First-principles data

With r2SCAN meta-GGA, we obtain for interstitial H in amorphous In-Al-Zn-O with an In:Al:Zn atomic ratio of 3:1:2 (averaged over O sites with 1 In + 3 Zn neighbours) (remark: a learned potential made the glass; not checked against measurements) a relative site energy versus the average O site (q = +1) of -0.22 eV.